1. Mo(cyclo[C(CHCH3)CHCHCHCH]) adsorbed on Mo(110): rev-vdW-DF2 net Bader charge of the adsorbate -1.40 e, ΔΦ_ads at an area of 1.12 nm² per adsorbate -1.05 eV, ω_max of the adsorbate (harmonic) 3017 cm⁻¹
2. SiH2I2 adsorbed on hydroxylated wurtzite ZnO(10-10), with 3.0 terminal OH, 3.0 bridging OH and 3.0 H2O per nm², coverage 0.75 per nm², intact: r²SCAN+rVV10 (remark: at best metastable, as a reacted form is lower in r2SCAN+rVV10) net Bader charge of the adsorbate 0.16 e, ΔE_vac on adsorption 0.60 eV
3. MeNH2 adsorbed on Ru(0001), with a quarter layer of O in hcp hollows (2×2), coverage 0.99 per nm², intact: r²SCAN+rVV10 net Bader charge of the adsorbate 0.17 e, ΔWF on adsorption -0.92 eV
4. H2-adsorbed hydroxylated anatase TiO2 (001) surface, 4.7 terminal OH groups/nm², coverage 0.78 per nm², intact: r²SCAN+rVV10 (remark: the real surface's reconstruction is left out) net Bader charge of the adsorbate 0.01 e, ΔE_vac on adsorption 0.00 eV
5. pyrrole adsorbed on Si0.5Ge0.5(100)-(2×1), with one H on each dimer atom, coverage 0.82 per nm², intact: r²SCAN+rVV10 (remark: one random arrangement of the alloy) net Bader charge of the adsorbate 0.00 e, ΔE_vac on adsorption 0.11 eV
6. CH3NHCHCH adsorbed on the Co/Si-terminated CoSi(100) surface: rev-vdW-DF2 net Bader charge of the adsorbate -0.65 e, ΔΦ_ads at an area of 1.17 nm² per adsorbate -0.63 eV, ω_max of the adsorbate (harmonic) 3447 cm⁻¹
7. NH on clean NiAl(110), coverage 1.08 per nm², intact: r²SCAN+rVV10 net Bader charge of the adsorbate -1.41 e, ΔWF on adsorption -0.34 eV, adsorbate magnetic moment, Hirshfeld spin analysis, magnitude 0.00 Bohr magnetons
8. AlMe3 adsorbed on hydroxylated α-Al2O3(0001), with 5.1 terminal OH and 5.1 bridging OH per nm², coverage 0.73 per nm², intact: r²SCAN+rVV10 net Bader charge of the adsorbate 0.04 e, ΔE_vac on adsorption 0.30 eV